{"compound": "NiPrGe2", "space_group": "Cmcm", "system": "(110)-oriented surface, ISPIN = 1", "method": "r²SCAN", "surface energy per unit area [J m-2]": 1.21}
{"compound": "ordered Mg0.75Hg0.25Se", "space_group": "Pm-3m", "system": "(210)-oriented surface", "method": "r²SCAN+rVV10", "surface energy per unit area [J m-2]": 0.62}
{"compound": "hexagonal Laves phase Be2Mo", "system": "(11-20)-oriented surface", "method": "r²SCAN", "surface energy per unit area [J m-2]": 3.26}
{"compound": "AlCuBa", "space_group": "P2_13", "system": "(110)-oriented surface", "method": "r²SCAN", "surface energy per unit area [J m-2]": 0.74}
{"compound": "Ni4Pt7", "space_group": "P-1", "system": "(01-3) surface", "method": "r²SCAN", "surface energy per unit area [J m-2]": 1.72}
{"compound": "K2C2O4", "space_group": "Pbam", "system": "(111)-oriented surface", "method": "r²SCAN+rVV10", "surface energy per unit area [J m-2]": 0.34}
{"compound": "Na3Sc8Zr3S16", "space_group": "R3m", "system": "(10-14) surface", "method": "PBEsol", "surface energy per unit area [J m-2]": 0.57}
{"compound": "HfAl2Si", "space_group": "I4/mmm", "system": "(112) surface", "method": "r²SCAN", "surface energy per unit area [J m-2]": 1.26}
{"compound": "Cd5Mg17CuTlS24", "space_group": "P1", "system": "(011)-oriented surface", "method": "r²SCAN", "surface energy per unit area [J m-2]": 0.61}
{"compound": "Pb2K2O3", "space_group": "I2_13", "system": "(310)-oriented surface", "method": "r²SCAN", "surface energy per unit area [J m-2]": 0.45}
{"compound": "VTaO5", "space_group": "Pnma", "system": "(100)-oriented surface", "method": "r²SCAN", "surface energy per unit area [J m-2]": 0.54}
{"compound": "Sr4GeTe2", "space_group": "I-42d", "system": "(112) surface", "method": "r²SCAN+rVV10", "surface energy per unit area [J m-2]": 0.69}
{"compound": "Cd11Hg6PbSe6S12", "space_group": "P1", "system": "(101)-oriented surface", "method": "r²SCAN+rVV10", "surface energy per unit area [J m-2]": 0.38}
{"compound": "RuScBa3AsO4", "space_group": "P4/nmm", "system": "(001)-oriented surface", "method": "PBEsol", "surface energy per unit area [J m-2]": 0.42}
{"compound": "AcSrS2", "space_group": "R-3m", "system": "(10-17)-oriented surface", "method": "r²SCAN", "surface energy per unit area [J m-2]": 0.70}
{"compound": "Zr3Sc8Cs3Se16", "space_group": "R3m", "system": "(0001)-oriented surface", "method": "PBEsol", "surface energy per unit area [J m-2]": 0.27}
{"compound": "Be3Cu", "space_group": "P-4m2", "system": "(101)-oriented surface", "method": "r²SCAN", "surface energy per unit area [J m-2]": 2.34}
{"compound": "RuY3O7", "space_group": "C222_1", "system": "(011)-oriented surface", "method": "r²SCAN", "surface energy per unit area [J m-2]": 1.05}
{"compound": "MoNa2O4", "space_group": "Pnma", "system": "(101)-oriented surface", "method": "r²SCAN", "surface energy per unit area [J m-2]": 0.44}
{"compound": "ordered Mg0.5Cd0.5Te", "space_group": "P-4m2", "system": "(100)-oriented surface", "method": "r²SCAN", "surface energy per unit area [J m-2]": 0.33}
{"compound": "BN", "space_group": "R3m", "system": "(11-20)-oriented surface", "method": "r²SCAN", "surface energy per unit area [J m-2]": 2.74}
{"compound": "Mg3Lu6O2N2Se6F2", "space_group": "P-1", "system": "(1-22)-oriented surface", "method": "r²SCAN+rVV10", "surface energy per unit area [J m-2]": 0.78}
{"compound": "GaSr4KAs2Te3", "space_group": "P4_2/m", "system": "(001)-oriented surface", "method": "r²SCAN+rVV10", "remark": "may be polar", "surface energy per unit area [J m-2]": 0.54}
{"compound": "Al2Cd2O5", "space_group": "Cc", "system": "(301)-oriented surface", "method": "r²SCAN", "surface energy per unit area [J m-2]": 1.26}